AlI2(ads) on NiAl(110) with Al/Ni termination by rev-vdW-DF2 (remark: some starts fell apart, so it may be short-lived) => shortest bond from adsorbate Al to surface Ni 2.42 Å, shortest bond from adsorbate Al to surface Al 2.83 Å, Al-I bond length within the adsorbate 2.57 Å
AlH3(N(CH3)3) adsorbed on Ni(111) by rev-vdW-DF2 => shortest bond from adsorbate Al to surface Ni 2.27 Å, shortest bond from adsorbate H to surface Ni 1.56 Å, Al-N bond length within the adsorbate 2.00 Å, C-N bond length within the adsorbate 1.49 Å, Al-H bond length within the adsorbate 1.84 Å